Simulation summary

CCSD(T)//ωB97X-D3(BJ) predicts that the gas-phase dissociative ionization e⁻ + SbCl2(NEtMe) → SbCl2⁺ + NEtMe + 2 e⁻ (remark: not checked against measurements) has a thermochemical threshold energy at 0 K of 10.75 eV.
LAK on r²SCAN geometries predicts that an In atom (bonded to 5 O; 3.30 Å from the defect) at interstitial H (charge -1; as H on metal; nearest metals Zn at 1.7 Å, In at 1.8 Å, Ga at 2.8 Å, In at 3.3 Å and In at 3.4 Å) in amorphous indium gallium zinc oxide with an atomic ratio of In:Ga:Zn = 4:1:1 (remark: such values missed their lab check, which had only other elements; a learned potential made the glass; usually not the lowest form at this charge; the sign means little, as η is near 1) has a quadrupole coupling C_Q of ¹¹⁵In of 116 MHz.
RPBE + transition-state theory with a kT/h prefactor gives an N atom with a dangling bond and two back bonds to Si near the boundary between nitridated SiO2 and the (110) Si substrate (0.3 Å into the amorphous SiO2 from interface 2, total charge 0, reaction: N-H + H′2 → N-H′ + HH′) (remark: one path at one site in one model; the same calculation in HSE06 missed its lab check) a log10 of the zero-point-corrected forward rate per second (at 125 °C) of -26.8, a log10 of the zero-point-corrected forward rate per second (at 400 °C) of -10.3, a log10 of the zero-point-corrected reverse rate per second (at 125 °C) of -26.8 and a log10 of the zero-point-corrected reverse rate per second (at 400 °C) of -10.4.
HSE06 predicts that the point defect Sc_B in c-BN has a distance from the Sc atom to its nearest neighbour, N (charge 0) of 1.87 Å and a displacement of the Sc atom from the lattice site (charge 0) of 0.03 Å.
PBEsol predicts that the band of the Si-O stretch of OH bonded to Si (mixed with the bend of OH bonded to Si; motion of the slab's own bonds; 6 modes per cell) at the reacting site before the step Mo(CO)6 → Mo(CO)5* + CO on α-cristobalite SiO2(101) with 4.9 single silanols per nm² (1.6 nm² cell) has a mean length of the stretching bonds of 1.641 Å.
r2SCAN predicts that an O atom (bonded to 3 Zn; 3.44 Å from the defect) at interstitial H (charge +1; as a hydroxyl; nearest metals Zn at 2.4 Å, Zn at 2.5 Å, Zn at 2.5 Å, Zn at 2.6 Å and In at 2.7 Å) in amorphous In-Zn-O with In:Zn = 1:5 (remark: not checked against measurements; a learned potential made the glass; without the cell's charged background, about 0.2 eV higher per unit of positive charge; with the core hole its sign may differ) has an initial-state O 1s binding-energy shift (relative to its element's mean in the defect-free film) of -0.65 eV and an initial-state O 1s binding-energy shift (relative to the same atom without the defect) of -0.16 eV.
r²SCAN + T-matrix and Boltzmann transport predicts that the point defect Sr_Zn in rhombohedral ZnInGaO4 in R3m, No. 160 (chemically ordered cell with 1 × 10²⁰ neutral defects per cm³, at 300 K within the relaxation time approximation) (remark: this method missed its lab check; the real, disordered material conducts heat much less well) has a phonon frequency (below which 50% of the heat is carried) of 1.6 THz and a phonon mean free path (below which 50% of the heat is carried) of 93 nm.
HISS predicts that Zn_Al–V_N in AlN (M_tot = 1 μ_B at q = -1, M_tot = 0 μ_B at q = -2) (remark: such barriers missed their lab check, and real ones can be far lower) has a classical capture barrier from the configuration-coordinate curves (electron capture at charge -1) of 0.03 eV and a Marcus capture barrier (electron capture at charge -1) of 0.03 eV.
harmonic transition-state theory on rev-vdW-DF2 gives the Al–EtCp bond-breaking step Al(N(CH3)2)2(EtCp)* → Al(N(CH3)2)2* + EtCp* on Al/Ru-terminated RuAl(110) (remark: this method missed its lab check on barriers; an adsorbate's ring lies on the surface, and has nearly left its metal) a log10 of the forward rate constant in s⁻¹ (200 °C) of 5.9, a log10 of the forward rate constant in s⁻¹ (300 °C) of 7.3 and a log10 of the forward rate constant in s⁻¹ (400 °C) of 8.3.
HSEsol gives Cl_O–Na_Cu in cuprite (Cu2O) (most favourable atomic arrangement for each defect charge) (remark: not checked against measurements) a relaxation volume (charge +1, Fermi level at the valence band top) of 25.9 Å³, a relaxation volume (charge +1, Fermi level at the conduction band bottom) of 29.5 Å³, a slope of the formation energy with tensile biaxial strain in the (001) plane (charge +1, Fermi level at the valence band top, minimum over orientations) of -54 meV/%, a slope of the formation energy with tensile biaxial strain in the (001) plane (charge +1, Fermi level at the valence band top, maximum over orientations) of -51 meV/%, a slope of the formation energy with tensile strain under uniaxial stress along [110] (charge +1, Fermi level at the valence band top, minimum over orientations) of -25 meV/% and a slope of the formation energy with tensile strain under uniaxial stress along [110] (charge +1, Fermi level at the valence band top, maximum over orientations) of -8 meV/%.
r2SCAN predicts that an O atom (neighbours Ga at 1.78 Å (which has 4 O), Ga at 1.80 Å (4 O); 3.77 Å from the defect) at an O vacancy (charge 0; the missing O was bonded to 1 In and 2 Ga; nearest metals Ga at 1.4 Å, Ga at 1.5 Å, In at 3.3 Å, In at 3.4 Å and Ga at 3.5 Å) in amorphous indium gallium zinc oxide with an atomic ratio of In:Ga:Zn = 1:2:1 (remark: not checked against measurements; a learned potential made the glass; includes a lasting rearrangement of the glass; with the core hole its sign may differ) has an initial-state O 1s binding-energy shift (relative to its element's mean in the defect-free film) of -0.69 eV and an initial-state O 1s binding-energy shift (relative to the same atom without the defect) of -0.64 eV.
LDA gives anatase-phase TiO2 with 1 Y substituted for Ti and 1 Li inserted interstitially in a cell of 16 formula units (stress-free P1 structure, lowest-energy arrangement identified, parent anatase axes, a ≤ b) (remark: not checked against measurements; includes local shifts around the defects) a mean polar displacement of Ti along a of 0.008 Å, a mean polar displacement of Ti along b of 0.005 Å and a mean polar displacement of Ti along c of 0.000 Å.
DD-PBE0 on HSE06 geometries gives Ti_Ga–Zn_Ga in β-Ga2O3 (charge +1, spin 1/2, on the Ga site with 4 O at a mean 1.84 Å and the Ga site with 6 O at a mean 2.00 Å, about C1 symmetry, nucleus: Ti with 6 O at 1.81 to 2.14 Å, part of the defect, 4.65 Å from the atom with the most spin) (remark: not checked against measurements) a quadrupole coupling eQVzz/h of ⁴⁷Ti of 28.7 MHz.
r²SCAN ΔSCF on r²SCAN+rVV10 geometries predicts that a surface Pd atom (bonded to 9 Pd, and to C and W of the adsorbate; level with the adsorbate-free surface's top heavy atom) beside reacted W(CO)6 (split into C5O5W (on Pd) and CO (on Pd)) on bare Pd(111) slab (θ = 0.95 nm⁻²) (remark: its lab check passed, but had no case like this; other products may be lower) has a core-level Pd 3d5/2 binding energy (from the Fermi level, calibrated to one measured line) of 335.83 eV, a core-level Pd 3d5/2 binding-energy shift (relative to the substrate's own line) of 0.74 eV, an initial-state part of the Pd 3d5/2 shift (relative to the substrate's own line) of 0.40 eV and a final-state (screening) part of the Pd 3d5/2 shift (relative to the substrate's own line) of 0.34 eV.
PBE0-D3(BJ)//ωB97X-D3(BJ) predicts that the gas-phase dissociative electron attachment e⁻ + Sc(OH)(OiPr)2 → Sc(OiPr)2⁻ + OH (remark: not checked against measurements) has a thermochemical threshold energy at 0 K of 4.64 eV.
harmonic transition-state theory on RPBE//rev-vdW-DF2 predicts that the dissociation of adsorbed N2H4 into 2 adsorbed NH2 on Mo(110) with 2.9 preadsorbed (CH3)3CN per nm² (in-plane cell area 1.75 nm²) (remark: any barrier to entering the layer is left out) has a log10 of the reaction probability per collision from the gas (300 °C, if the layer doesn't block it) of -7.9.